{"compound": "Mo(110) surface covered by half a monolayer of oxygen on triply coordinated sites in a (2×1) pattern", "system": "Mo(CO)6 adsorbed, supercell area of 1.12 nm²", "method": "r2SCAN+rVV10", "shortest Mo_mol···Mo_surf contact [Å]": 3.29}